Computed values

| Formula | Symmetry | System | Theory | Work function φ [eV] |
|---|---|---|---|---|
| Ti6GeSi2 | P-62m | (10-10) surface, 11.9 Å film | DFT (PBEsol) | 4.0 |